## Ba3 C5 F2 La2 O15 (C2/m, monoclinic), 300 K
r2SCAN results
frequency below which heat is carried (90%): 154 cm-1

## Hg1 In1 P1 Se1 (R3m, rhombohedral), hole transport
HSE06 with spin–orbit coupling results
Seebeck coefficient at 300 K (doping 1e+18 per cm³): 396 μV/K
Seebeck coefficient at 300 K (doping 1e+19 per cm³): 223 μV/K
Seebeck coefficient at 300 K (doping 1e+20 per cm³): 112 μV/K
Seebeck coefficient at 300 K (doping 1e+21 per cm³): 42 μV/K

## Li3NbO4 (lithium niobium oxide) (P2/c, monoclinic), Nb on the Li site, atomic position 2e: 0, 0.09, 0.25
r²SCAN with HSE06 band edges results
remark: further charges may be stable
transition level above valence band (+4/+2): 3.50 eV
transition level below conduction band (+4/+2): 1.98 eV
transition level above valence band (+2/+1): 3.93 eV
transition level below conduction band (+2/+1): 1.55 eV
transition level above valence band (+1/0): 4.17 eV
transition level below conduction band (+1/0): 1.31 eV

## tetragonal YPO4, Zr-on-Y substitution
r²SCAN with HSE06 band edges results
transition level below conduction band (0/-1): 0.66 eV

## orthorhombic KCaF3 (Pnma, orthorhombic), hole transport
r²SCAN with spin–orbit coupling results
remark: The holes are so heavy that they may hop rather than move in bands, which the calculation assumes
highest power factor over relaxation time (300 K): 12 ×10¹⁰ W/(m K² s)
highest power factor over relaxation time (600 K): 13 ×10¹⁰ W/(m K² s)
highest power factor over relaxation time (900 K): 13 ×10¹⁰ W/(m K² s)

## P-4m2 Si3Ge(210) [diamond structure (310)] with a Fdd2 PdF4(010) overlayer
r²SCAN+rVV10 results
work of separation: 5.46 J/m²
interface dipole: 4.82 eV

## alpha-Al2O3, Cl–Hf complex (Cl_{O}–Hf_{Al})
r2SCAN results
remark: the host may rearrange around Cl_O–Hf_Al(-2); Cl_O–Hf_Al(-1) is lower with its parts further apart
metastable transition level above valence band (-1/-2): 6.31 eV

## Y2IrO6 (P42/mnm)
r2SCAN results
field gradient Vzz (Ir): -4.82 ×10²¹ V/m²
field gradient's asymmetry (Ir): 0.10
quadrupole coupling size (Ir): 95.2 MHz
highest NQR line (Ir): 47.7 MHz

## Ba2LaNbO6 (barium lanthanum niobium oxide) (C2/m, monoclinic), Nb vacancy, defect formation energy minimized over growth conditions
r²SCAN with HSE06 band edges results
formation energy with Fermi level at valence band top (charge +3): 1.55 eV
formation energy with Fermi level at valence band top (charge +2): 2.62 eV
formation energy with Fermi level at valence band top (charge 0): 5.92 eV
formation energy with Fermi level at valence band top (charge -1): 7.57 eV
formation energy with Fermi level at valence band top (charge -3): 11.60 eV
formation energy with Fermi level at valence band top (charge -5): 16.21 eV

## Sc-Fe-Ag compound Sc4FeAg3 (P4/mmm, tetragonal)
r²SCAN with spin–orbit coupling results
orbital moments (spins along c, Fe): 0.056 μB
orbital moments (spins along a, Fe): 0.061 μB

## V2O5 (vanadium oxide) (Cmcm, orthorhombic), Mo-on-vanadium substitution, in equilibrium with the host's decomposition products
r²SCAN+rVV10 with HSE06 band edges results
remark: further charges may be stable
formation energy with Fermi level in mid gap: 0.14 eV

## As1 Ba3 S1 (P21/m, monoclinic)
r²SCAN+rVV10 results
plasma frequency: 0.96 eV
rms Fermi velocity: 2.78 ×10⁵ m/s
resistivity times mean free path: 157 ×10⁻¹⁶ Ω m²
lowest plasma frequency: 0.25 eV
highest plasma frequency: 1.54 eV
resistivity times mean free path along best axis: 62.9 ×10⁻¹⁶ Ω m²